rev-vdW-DF2 run on α-cristobalite SiO2(101) slab bearing 4.9 single silanols (≡Si-OH) per square nanometer of surface, band of the C-H stretch of CH bonded to two C and Hf (4 modes per cell) at the reacting site after the step O-H* + Hf(MeCp)2Me(OMe) → O-Hf(MeCp)Me(OMe)* + MeCpH, cell area 1.6 nm² (remark: such values missed their lab check in r2SCAN+rVV10; the product may have lower forms) finished: intensity-weighted band center in the harmonic approximation = 3126 cm-1
RPBE at r²SCAN's lattice run on monoclinic hafnium(IV) oxide, titanium–nitrogen complex (Ti_Hf–N_i), charge +2, C1 symmetry, local vibrational mode: the highest of 2 (remark: its lab check passed, but had no case like this) finished: harmonic wavenumber = 1065 cm-1
r²SCAN+rVV10 run on a-Si3N4 with NH2 and NH surface densities of 4.3 and 4.3 nm⁻², band of the rock of CH3 bonded to N (the 4th highest in wavenumber of 4 such; 5 modes per cell) at the reacting site after the step N-H* + Hf(NMe2)4 → N-Hf(NMe2)3* + HNMe2, cell area 1.2 nm² (remark: such values missed their lab check in r2SCAN+rVV10; one small patch, and a learned potential made the glass; the product may have lower forms) finished: intensity-weighted band center in the harmonic approximation = 1093 cm-1, harmonic vibrational frequency upon H-to-D isotopic substitution = 836 cm-1
r²SCAN run on wurtzite GaN (P63mc), B on Ga's site next to Fe on Ga's site, charge 0, C1 symmetry, local vibrational mode: the 7th highest of 7, in a phonon gap (remark: its lab check passed, but had no case like this) finished: harmonic wavenumber = 449 cm-1, harmonic local-mode frequency with boron-10 substituted for the defect's boron-11 atom = 453 cm-1
r²SCAN+rVV10 run on otherwise H-saturated Si(110) surface, band of the bend of SiH bonded to three Si (4 modes per cell) at the reacting site after the step SiH2Cl2(g) → SiH2Cl* + Cl* (at two bonded surface atoms (bare Si and bare Ge)), cell area 1.3 nm² (remark: the product may have lower forms) finished: intensity-weighted band center in the harmonic approximation = 628 cm-1, harmonic vibrational frequency upon H-to-D isotopic substitution = 468 cm-1